Simulation summary

| crystal | space group | functional | linear coefficient of the conduction edge's spin splitting in HSE06 [eV Å] | overall share of the conduction edge's spins on one axis in HSE06 [%] | excess of the least direct gap over the band gap with spin-orbit coupling in HSE06 [eV] | overall share of the valence edge's spins on one axis in HSE06 [%] | valley splitting of the valence edge in HSE06 [meV] | share of Rashba's pattern in the conduction edge's spins in HSE06 [%] |
|---|---|---|---|---|---|---|---|---|
| TlTeS | P1 | HSE06 with spin-orbit coupling | 0.35 | 63 | 0.02 | 99 | 0.000 | 26 |
| Cu3NbTe2Se2 | No. 35 | HSE06 with spin-orbit coupling | 0.17 | 97 | 0.61 | 55 | 0.000 | 32 |